compound, space group, functional, theoretical absorption threshold measured from the band-gap energy [eV], photon energy at which the direct absorption coefficient reaches 10 μm⁻¹ [eV], direct-transition absorption coefficient α(589 nm) [per μm], "ideal solar cell efficiency η (thickness L = 0.5 μm, direct absorption) [%]"
Os2NiBa3O9, "P-3m1, trigonal", r2SCAN+U shifted to the HSE06 gap, 0.12, 2.57, 0.00, 12.0
MoAg2CsBr8, "P-1, triclinic", r2SCAN+U+rVV10 shifted to the HSE06 gap, 0.13, 0.66, 18, 6.9